DFT results

With RPBE + transition-state theory with r2SCAN vibrations, we obtain for the Al vacancy on Al/Ni-terminated D513 Ni2Al3(01-11) (ideal cut, lowest-energy termination) (remark: the same calculation in r2SCAN missed its lab check on pure metals' adatoms; its lowest form is Ni vacancy plus Ni on Al's site; a lower form of the defect may exist; this ideal face wouldn't be stable in equilibrium) a log10 of the defect's own diffusion coefficient in cm²/s at 300 °C (across [100]) of -13.3, a log10 of the surface mass-transport diffusivity δD in cm³/s at 100 °C (across [100], stoichiometric crystal) of -44.5, a log10 of the surface mass-transport diffusivity δD in cm³/s at 300 °C (across [100], stoichiometric crystal) of -31.9 and a log10 of the surface mass-transport diffusivity δD in cm³/s at 400 °C (across [100], stoichiometric crystal) of -28.4.
With ωB97M-V//ωB97X-D3(BJ), we obtain for the gas-phase dissociation WO2Et2⁺ (rearranged) → W(O)Et2⁺ (rearranged) + O (remark: not checked against measurements) a dissociation energy at 0 K of 4.51 eV.